{"compound": "CaNiAsN", "space_group": "No. 129", "system": "(100) facet, t_film = 7.3 Å", "method": "rVV10", "remark": "doubtful: it includes the strain energy of another functional's geometry", "E_surf [J m-2]": 1.21}